First-principles data

Crystal; System; Method; Breaking Rh-O bond distance at the TS [Å]; Transition-state imaginary-mode wavenumber with immobile slab atoms, sign dropped [cm^-1]; net charge on the adsorbate at the saddle point (Bader partitioning) [e]; ΔE_ZPE‡ for the forward reaction [eV]
acetylacetonate release RhO(acac)* → RhO* + acac* on rhodium (211); acac: acetylacetonate; rev-vdW-DF2; 2.98; 50; -1.09; -0.01